Simulation summary

1. Mo2B3 in Cmcm: MACE-MPA-0 (machine-learned potential) shear modulus (VRH average) 190.1 GPa, isotropic Young's modulus in the Voigt–Reuss–Hill (VRH) scheme 478.9 GPa, highest phonon frequency at q = 0 for the cell used in the calculation 776.6 cm-1, VRH Poisson's ratio 0.260, polycrystalline longitudinal sound velocity 8.607 km s⁻¹, v_t (polycrystal) 4.903 km s⁻¹
2. ordered Ba0.5Sr0.5At2 in P-3m1, (1+1) SL: PET-MAD-S 1.6+D3(BJ) (machine-learned potential) shear modulus (VRH average) 4.71 GPa, isotropic Young's modulus in the Voigt–Reuss–Hill (VRH) scheme 12.35 GPa, elastic stiffness constant C11 17.41 GPa, elastic stiffness constant C12 6.27 GPa, elastic stiffness constant C13 8.71 GPa, elastic stiffness constant C33 15.69 GPa
3. LaCoGa2Bi in P4/mmm: PET-OMat-S (machine-learned potential) shear modulus (VRH average) 28.35 GPa, isotropic Young's modulus in the Voigt–Reuss–Hill (VRH) scheme 73.89 GPa, elastic stiffness constant C11 149.0 GPa, elastic stiffness constant C12 39.24 GPa, elastic stiffness constant C13 21.00 GPa, elastic stiffness constant C33 112.2 GPa
4. Mg2Y3Zn in P-3m1: SevenNet-l3i5 (machine-learned potential) shear modulus (VRH average) 18.75 GPa, isotropic Young's modulus in the Voigt–Reuss–Hill (VRH) scheme 49.46 GPa, elastic stiffness constant C11 75.87 GPa, elastic stiffness constant C12 35.80 GPa, elastic stiffness constant C13 25.18 GPa, elastic stiffness constant C33 85.21 GPa
5. CeSnO4 in R-3m, (1+1) SL: HSE shear modulus (VRH average) 65.82 GPa, isotropic Young's modulus in the Voigt–Reuss–Hill (VRH) scheme 179.2 GPa, VRH Poisson's ratio 0.362, polycrystalline longitudinal sound velocity 6.380 km s⁻¹, v_t (polycrystal) 2.971 km s⁻¹, Debye temperature from elastic constants 435.3 K
6. K2BiSbS2Te2 in Pm, 1 + 1 superlattice: MACE-MPA-0 (machine-learned potential) shear modulus (VRH average) 12.45 GPa, isotropic Young's modulus in the Voigt–Reuss–Hill (VRH) scheme 31.70 GPa, highest phonon frequency at q = 0 for the cell used in the calculation 206.2 cm-1, VRH Poisson's ratio 0.273, polycrystalline longitudinal sound velocity 2.913 km s⁻¹, v_t (polycrystal) 1.629 km s⁻¹
7. CaPbCu4O6 in Pmm2, (1+1) SL: SevenNet-l3i5 (machine-learned potential) shear modulus (VRH average) 22.00 GPa, isotropic Young's modulus in the Voigt–Reuss–Hill (VRH) scheme 58.80 GPa, highest phonon frequency at q = 0 for the cell used in the calculation 575.3 cm-1, VRH Poisson's ratio 0.337, polycrystalline longitudinal sound velocity 3.828 km s⁻¹, v_t (polycrystal) 1.900 km s⁻¹
8. ordered Co2FeAl0.5Ga0.5 in Pmmn, (2+2) SL: GGA-PBEsol shear modulus (VRH average) 103.7 GPa, isotropic Young's modulus in the Voigt–Reuss–Hill (VRH) scheme 267.6 GPa, VRH Poisson's ratio 0.290, polycrystalline longitudinal sound velocity 6.520 km s⁻¹, v_t (polycrystal) 3.543 km s⁻¹, Debye temperature from elastic constants 526.6 K
9. LaPtCuZn2 in P4/nmm: PET-OMAD-S (machine-learned potential) (remark: doubtful: it relaxed to a cell whose proportions differ from the given one's by over 8%) shear modulus (VRH average) 11.94 GPa, isotropic Young's modulus in the Voigt–Reuss–Hill (VRH) scheme 34.32 GPa, elastic stiffness constant C11 98.17 GPa, elastic stiffness constant C12 84.87 GPa, elastic stiffness constant C13 83.50 GPa, elastic stiffness constant C33 116.1 GPa
10. wurtzite CdTe in P63mc: r²SCAN shear modulus (VRH average) 13.67 GPa, isotropic Young's modulus in the Voigt–Reuss–Hill (VRH) scheme 36.87 GPa, elastic stiffness constant C11 59.76 GPa, elastic stiffness constant C12 33.31 GPa, elastic stiffness constant C13 27.04 GPa, elastic stiffness constant C33 70.00 GPa; vs lab value: CdTe (F-43m): shear modulus 14 GPa (polycrystal, 298 K), Young's modulus 36.5 GPa
11. HgGeBiSb in I212121, 1 + 1 superlattice: SevenNet-l3i5 (machine-learned potential) shear modulus (VRH average) 6.97 GPa, isotropic Young's modulus in the Voigt–Reuss–Hill (VRH) scheme 19.72 GPa, highest phonon frequency at q = 0 for the cell used in the calculation 164.6 cm-1, VRH Poisson's ratio 0.414, polycrystalline longitudinal sound velocity 2.570 km s⁻¹, v_t (polycrystal) 0.982 km s⁻¹
12. Nb2Pd3Pt3 in Pmmm, (1+1) SL: MACE-MPA-0 (machine-learned potential) shear modulus (VRH average) 102.9 GPa, isotropic Young's modulus in the Voigt–Reuss–Hill (VRH) scheme 269.4 GPa, VRH Poisson's ratio 0.309, polycrystalline longitudinal sound velocity 5.109 km s⁻¹, v_t (polycrystal) 2.685 km s⁻¹, Debye temperature from elastic constants 355.8 K
13. TaMnFe in Imma: PET-OMat-S (machine-learned potential) shear modulus (VRH average) 74.10 GPa, isotropic Young's modulus in the Voigt–Reuss–Hill (VRH) scheme 197.0 GPa, highest phonon frequency at q = 0 for the cell used in the calculation 327.9 cm-1, VRH Poisson's ratio 0.329, polycrystalline longitudinal sound velocity 4.833 km s⁻¹, v_t (polycrystal) 2.438 km s⁻¹
14. InBiTeSe in R3m, (1+1) SL: N12 shear modulus (VRH average) 18.53 GPa, isotropic Young's modulus in the Voigt–Reuss–Hill (VRH) scheme 45.86 GPa, highest phonon frequency at q = 0 for the cell used in the calculation 121.4 cm-1, VRH Poisson's ratio 0.238, polycrystalline longitudinal sound velocity 2.746 km s⁻¹, v_t (polycrystal) 1.611 km s⁻¹
15. DyCo2BC in I4mm: SevenNet-l3i5 (machine-learned potential) shear modulus (VRH average) 69.78 GPa, isotropic Young's modulus in the Voigt–Reuss–Hill (VRH) scheme 184.7 GPa, elastic stiffness constant C11 348.8 GPa, elastic stiffness constant C12 171.5 GPa, elastic stiffness constant C13 92.59 GPa, elastic stiffness constant C33 223.6 GPa
16. HfZrN in P2/m: SevenNet-l3i5 (machine-learned potential) shear modulus (VRH average) 60.25 GPa, isotropic Young's modulus in the Voigt–Reuss–Hill (VRH) scheme 163.1 GPa, VRH Poisson's ratio 0.354, polycrystalline longitudinal sound velocity 5.192 km s⁻¹, v_t (polycrystal) 2.470 km s⁻¹, Debye temperature from elastic constants 328.9 K
17. FrKAgAuTe2 in P3m1, (1+1) SL: r²SCAN shear modulus (VRH average) 14.54 GPa, isotropic Young's modulus in the Voigt–Reuss–Hill (VRH) scheme 37.23 GPa, VRH Poisson's ratio 0.281, polycrystalline longitudinal sound velocity 2.708 km s⁻¹, v_t (polycrystal) 1.495 km s⁻¹, Debye temperature from elastic constants 151.7 K
18. Sc4BC in P-4m2, (2+2) SL: PET-MAD-S 1.6 (machine-learned potential) shear modulus (VRH average) 39.07 GPa, isotropic Young's modulus in the Voigt–Reuss–Hill (VRH) scheme 94.24 GPa, VRH Poisson's ratio 0.206, polycrystalline longitudinal sound velocity 5.953 km s⁻¹, v_t (polycrystal) 3.622 km s⁻¹, Debye temperature from elastic constants 447.8 K
19. CoNi3S4 in P-43m: GGA-PBEsol shear modulus (VRH average) 27.54 GPa, isotropic Young's modulus in the Voigt–Reuss–Hill (VRH) scheme 71.79 GPa, elastic stiffness constant C11 116.3 GPa, elastic stiffness constant C12 33.09 GPa, elastic stiffness constant C44 20.77 GPa, highest phonon frequency at q = 0 for the cell used in the calculation 364.9 cm-1
20. ordered Mg0.5Zn0.5O in P4/mmm, (1+1) SL: PBEsol0 shear modulus (VRH average) 109.2 GPa, isotropic Young's modulus in the Voigt–Reuss–Hill (VRH) scheme 275.5 GPa, VRH Poisson's ratio 0.261, polycrystalline longitudinal sound velocity 7.899 km s⁻¹, v_t (polycrystal) 4.491 km s⁻¹, Debye temperature from elastic constants 706.1 K
21. SrCaGe2O6 in Pmma, 2 + 2 superlattice: GGA-PBEsol shear modulus (VRH average) 125.5 GPa, isotropic Young's modulus in the Voigt–Reuss–Hill (VRH) scheme 307.5 GPa, VRH Poisson's ratio 0.225, polycrystalline longitudinal sound velocity 7.867 km s⁻¹, v_t (polycrystal) 4.687 km s⁻¹, Debye temperature from elastic constants 700.6 K
22. NbCuNi in Pma2, 2 + 2 superlattice: SevenNet-l3i5 (machine-learned potential) shear modulus (VRH average) 59.13 GPa, isotropic Young's modulus in the Voigt–Reuss–Hill (VRH) scheme 158.3 GPa, VRH Poisson's ratio 0.339, polycrystalline longitudinal sound velocity 5.246 km s⁻¹, v_t (polycrystal) 2.592 km s⁻¹, Debye temperature from elastic constants 363.5 K
23. AgAuIn4 in P4/nbm, (1+1) SL: PET-MAD-S 1.6 (machine-learned potential) shear modulus (VRH average) 13.35 GPa, isotropic Young's modulus in the Voigt–Reuss–Hill (VRH) scheme 37.07 GPa, VRH Poisson's ratio 0.388, polycrystalline longitudinal sound velocity 2.788 km s⁻¹, v_t (polycrystal) 1.191 km s⁻¹, Debye temperature from elastic constants 142.0 K
24. Ag4PtAu in P-3m1, (1+1) SL: PET-MAD-S 1.6 (machine-learned potential) shear modulus (VRH average) 34.87 GPa, isotropic Young's modulus in the Voigt–Reuss–Hill (VRH) scheme 95.08 GPa, elastic stiffness constant C11 191.6 GPa, elastic stiffness constant C12 96.97 GPa, elastic stiffness constant C13 75.91 GPa, elastic stiffness constant C33 168.4 GPa
25. In2Al2PNSb2 in Pmm2, (1+1) SL: PET-OMat-S (machine-learned potential) shear modulus (VRH average) 21.79 GPa, isotropic Young's modulus in the Voigt–Reuss–Hill (VRH) scheme 58.34 GPa, highest phonon frequency at q = 0 for the cell used in the calculation 383.6 cm-1, VRH Poisson's ratio 0.339, polycrystalline longitudinal sound velocity 4.287 km s⁻¹, v_t (polycrystal) 2.118 km s⁻¹
26. ordered Ta2.5Nb2.5Ru in P2/m, (1+1) SL: PET-OMAD-S (machine-learned potential) shear modulus (VRH average) 59.47 GPa, isotropic Young's modulus in the Voigt–Reuss–Hill (VRH) scheme 161.4 GPa, VRH Poisson's ratio 0.357, polycrystalline longitudinal sound velocity 4.552 km s⁻¹, v_t (polycrystal) 2.146 km s⁻¹, Debye temperature from elastic constants 280.5 K
27. Hg2BiSbAs2 in Pc, 2 + 2 superlattice: PET-OMAD-S (machine-learned potential) shear modulus (VRH average) 9.14 GPa, isotropic Young's modulus in the Voigt–Reuss–Hill (VRH) scheme 23.88 GPa, VRH Poisson's ratio 0.306, polycrystalline longitudinal sound velocity 1.894 km s⁻¹, v_t (polycrystal) 1.001 km s⁻¹, Debye temperature from elastic constants 111.4 K
28. Hf4GaGe in P4/nbm, (1+1) SL: PET-MAD-S 1.6 (machine-learned potential) shear modulus (VRH average) 74.94 GPa, isotropic Young's modulus in the Voigt–Reuss–Hill (VRH) scheme 183.4 GPa, VRH Poisson's ratio 0.224, polycrystalline longitudinal sound velocity 4.141 km s⁻¹, v_t (polycrystal) 2.470 km s⁻¹, Debye temperature from elastic constants 303.5 K
29. ordered ReSTe0.5Se0.5 in P-4m2, (2+2) SL: PET-MAD-S 1.6 (machine-learned potential) shear modulus (VRH average) 47.73 GPa, isotropic Young's modulus in the Voigt–Reuss–Hill (VRH) scheme 121.0 GPa, VRH Poisson's ratio 0.267, polycrystalline longitudinal sound velocity 4.116 km s⁻¹, v_t (polycrystal) 2.320 km s⁻¹, Debye temperature from elastic constants 282.8 K
30. Cu2CdGeSe2S2 in Fmm2, (1+1) SL: PET-OMAD-S (machine-learned potential) shear modulus (VRH average) 24.03 GPa, isotropic Young's modulus in the Voigt–Reuss–Hill (VRH) scheme 64.63 GPa, highest phonon frequency at q = 0 for the cell used in the calculation 332.9 cm-1, VRH Poisson's ratio 0.344, polycrystalline longitudinal sound velocity 4.370 km s⁻¹, v_t (polycrystal) 2.128 km s⁻¹
31. LuScH2Br4 in P-3m1, (2+2) SL: PET-OMAD-S+D3(BJ) (machine-learned potential) shear modulus (VRH average) 22.59 GPa, isotropic Young's modulus in the Voigt–Reuss–Hill (VRH) scheme 55.87 GPa, VRH Poisson's ratio 0.237
32. MgTaPtAu in P4mm, (3+3) SL: MACE-MPA-0 (machine-learned potential) shear modulus (VRH average) 57.11 GPa, isotropic Young's modulus in the Voigt–Reuss–Hill (VRH) scheme 150.4 GPa, VRH Poisson's ratio 0.317, polycrystalline longitudinal sound velocity 3.801 km s⁻¹, v_t (polycrystal) 1.969 km s⁻¹, Debye temperature from elastic constants 256.0 K